DFT results

| compound | system | theory | remark | result |
|---|---|---|---|---|
| gaseous CH2CH2SH | - | ωB97M-V//ωB97X-D3(BJ) | - | 2S + 1 of the lowest-energy spin state 2 |
| gaseous IrF4 | name: iridium tetrafluoride | ωB97M-V//ωB97X-D3(BJ) | - | ground-state 2S + 1 value 4 |
| gaseous Ru(EtCp)(CO)2⁺ | rearranged, cation of: dicarbonyl(ethylcyclopentadienyl)ruthenium | ωB97M-V//ωB97X-D3(BJ) | - | ground-state 2S + 1 value 1 |
| gaseous Ir(iPr-amd)⁻ | rearranged, anion of: (N,N'-diisopropylacetamidinato)iridium | ωB97M-V//ωB97X-D3(BJ) | a ground state's spin is unsure | ground-state 2S + 1 value 2 |
| gaseous Ag(dmamp) | dmamp: 1-dimethylamino-2-methyl-2-propoxo | ωB97M-V//PBE0-D3(BJ) | - | spin multiplicity of the lowest-energy spin state 1 |
| gaseous Co(C2H4)2⁻ | anion of: bis(ethylene)cobalt | ωB97M-V//ωB97X-D3(BJ) | - | ground-state 2S + 1 value 3 |
| gaseous Nb(NtBu)(OH)2⁻ | anion of: (tert-butylimido)dihydroxoniobium | ωB97M-V//ωB97X-D3(BJ) | - | ground-state 2S + 1 value 1 |
| gaseous MoI3⁻ | anion of: molybdenum triiodide | ωB97M-V//ωB97X-D3(BJ) | - | ground-state 2S + 1 value 5 |
| gaseous Ta(O)H⁺ | cation of: hydridooxotantalum | ωB97M-V//ωB97X-D3(BJ) | a ground state's spin is unsure | ground-state 2S + 1 value 2 |
| gaseous TaO(OH)2⁺ | cation of: dihydroxooxotantalum | ωB97M-V//ωB97X-D3(BJ) | - | ground-state 2S + 1 value 1 |
| gaseous SiI(OMe) | name: iodo(methoxo)silicon | ωB97M-V//ωB97X-D3(BJ) | - | ground-state 2S + 1 value 1 |
| gaseous Ir(acac)3 | acac: acetylacetonate | ωB97M-V//PBE0-D3(BJ) | - | multiplicity of the lowest-energy spin state 1 |